- PdSn [Pnma], (001) surface, 12.6 Å film: PBEsol density of states within about 0.2 eV of the Fermi level 0.466 states/eV per atom
- ZrPbPBr [Pmn21], sheet, 1 layer: optB88-vdW work function 4.5 eV
- W2MoSi6 [C222], (001) surface, 19.8 Å film: PBEsol mean distance to the nearest neighbour 2.511 Å, distance between the film's outermost nuclei 17.68 Å, shortest distance between two atoms 2.426 Å
- YBr (yttrium monobromide) [P-3m1], La replacing Y, 5.56% La doping: r2SCAN+D3(BJ) (remark: doubtful: the cells may differ in a second way, such as a distortion that only some of them made, so their differences needn't come from the stated change) density of states within about 0.4 eV of the Fermi level 0.876 states/eV per atom